Calculated properties

## YNi2Ga (P63/mmc)
DFT (r2SCAN) results
average volume per atom: 16.3 Å³ per atom

## Sr4AsP3F4 (Cm, #8)
hybrid DFT (HSE06) results
average volume per atom: 19.7 Å³ per atom

## Zr3InC (C2/m)
PET-MAD-S 1.6 (machine-learned potential) results
average volume per atom: 19.3 Å³ per atom

## Sr6AsP3 (Cm)
PET-OMAD-S (machine-learned potential) results
average volume per atom: 30.1 Å³ per atom